Calculated properties

## the gas-phase dissociative ionization e⁻ + RhClBr → RhCl⁺ + Br + 2 e⁻
B2GP-PLYP-D3(BJ)//ωB97X-D3(BJ) results
remark: not checked against measurements
thermodynamic threshold energy at 0 K: 11.54 eV

## the gas-phase dissociative electron attachment e⁻ + SnH2(OH2) → SnH(OH2)⁻ (as loosely held pieces) + H
CCSD(T)//ωB97X-D3(BJ) results
remark: not checked against measurements
thermodynamic threshold energy at 0 K: 1.50 eV

## gas-phase dissociative ionization e⁻ + RuCpH(CO) → RuCp(CO)⁺ + H + 2 e⁻
B2GP-PLYP-D3(BJ)//ωB97X-D3(BJ) results
remark: not checked against measurements
thermodynamic threshold energy at 0 K: 9.39 eV

## dissociative attachment process e + SiHI2 → H + SiI2⁻ in the gas phase
PBE0-D3(BJ)//ωB97X-D3(BJ) results
remark: not checked against measurements
thermodynamic threshold energy at 0 K: 0.29 eV

## the gas-phase dissociative ionization e⁻ + SO → S⁺ + O + 2 e⁻
B2GP-PLYP-D3(BJ)//ωB97X-D3(BJ) results
remark: not checked against measurements
thermodynamic threshold energy at 0 K: 15.54 eV

## appearance of Cl⁺ from gaseous IrCl3 under electron impact (co-products: IrCl2 + 2 e⁻)
PBE0-D3(BJ)//ωB97X-D3(BJ) results
remark: not checked against measurements
thermodynamic threshold energy at 0 K: 15.54 eV

## gas-phase ion-pair formation e⁻ + SnMeF → SnF⁺ + CH3⁻ + e⁻
B2GP-PLYP-D3(BJ)//ωB97X-D3(BJ) results
remark: not checked against measurements
thermodynamic threshold energy at 0 K: 9.63 eV

## the gas-phase dissociative ionization e⁻ + ZrCl2(OH) → ZrCl2 + OH⁺ + 2 e⁻
ωB97M-V//ωB97X-D3(BJ) results
remark: not checked against measurements
thermodynamic threshold energy at 0 K: 18.68 eV

## gas-phase dissociative electron attachment e⁻ + SnEtCl → SnCl + C2H5⁻
ωB97M-V//ωB97X-D3(BJ) results
remark: not checked against measurements
thermodynamic threshold energy at 0 K: 2.39 eV

## dissociative ionization of gaseous Mo(C2H4)(CO)5 by electron impact to give Mo(C2H4)(CO)4 + CO⁺ + 2 e⁻
B2GP-PLYP-D3(BJ)//ωB97X-D3(BJ) results
remark: not checked against measurements
thermodynamic threshold energy at 0 K: 15.55 eV

## the gas-phase dissociative ionization e⁻ + SiCl(OEt) → SiCl + OEt⁺ (rearranged) + 2 e⁻
B2GP-PLYP-D3(BJ)//ωB97X-D3(BJ) results
remark: not checked against measurements
thermodynamic threshold energy at 0 K: 11.09 eV

## gas-phase dissociative electron attachment e⁻ + ZnMe(OSiH3) → ZnMe⁻ + SiH3O
ωB97M-V//ωB97X-D3(BJ) results
remark: not checked against measurements
thermodynamic threshold energy at 0 K: 3.85 eV

## the gas-phase dissociative ionization e⁻ + InH3(PMe3) → InH3⁺ (as loosely held pieces) + PMe3 + 2 e⁻
PBE0-D3(BJ)//ωB97X-D3(BJ) results
remark: not checked against measurements
thermodynamic threshold energy at 0 K: 10.40 eV

## gas-phase dissociative electron attachment e⁻ + Zr(NMe2)(OH) → Zr(OH) + NMe2⁻
ωB97M-V//ωB97X-D3(BJ) results
remark: not checked against measurements; a ground state's spin is unsure; spin-contaminated
thermodynamic threshold energy at 0 K: 3.20 eV

## dissociative attachment process e + WOBr → O + WBr⁻ in the gas phase
CCSD(T)//ωB97X-D3(BJ) results
remark: not checked against measurements; some of this molecule's thresholds have a large triples correction; a ground state's spin is unsure
thermodynamic threshold energy at 0 K: 5.87 eV

## dissociative attachment process e + GeCl3(NC4H8) → Cl + GeCl2(NC4H8)⁻ in the gas phase, ligand: pyrrolidino
r²SCAN-D4//ωB97X-D3(BJ) results
remark: not checked against measurements
thermodynamic threshold energy at 0 K: 0.79 eV